{"formula": "MoH on Si-terminated tetragonal MoSi₂(112)", "xc": "rev-vdW-DF2", "shortest bond from adsorbate Mo to surface Si [Å]": 2.40, "shortest bond from adsorbate Mo to surface Mo [Å]": 3.17, "shortest bond from adsorbate H to surface Si [Å]": 1.75, "Mo-H bond length within the adsorbate [Å]": 1.90}
{"formula": "MoOI adsorbate on Mo₃Si(110), Si-terminated", "xc": "rev-vdW-DF2", "shortest bond from adsorbate Mo to surface Si [Å]": 2.45, "shortest bond from adsorbate Mo to surface Mo [Å]": 2.66, "shortest bond from adsorbate I to surface Mo [Å]": 3.01, "shortest bond from adsorbate O to surface Si [Å]": 1.75, "shortest bond from adsorbate O to surface Mo [Å]": 2.25, "Mo-I bond length within the adsorbate [Å]": 2.81}
{"formula": "MoO adsorbate on Mo₅Si₃(110), Si-terminated", "xc": "rev-vdW-DF2", "shortest bond from adsorbate Mo to surface Si [Å]": 2.44, "shortest bond from adsorbate Mo to surface Mo [Å]": 3.09, "Mo-O bond length within the adsorbate [Å]": 1.69}
{"formula": "MoCl* on Si-precovered Mo(110), 14.3 Si nm⁻²", "case": "surface cell area 1.12 nm²", "xc": "rev-vdW-DF2", "remark": "the surface itself rearranges", "shortest bond from adsorbate Mo to surface Si [Å]": 2.46, "shortest bond from adsorbate Mo to surface Mo [Å]": 2.76, "Mo-Cl bond length within the adsorbate [Å]": 2.34}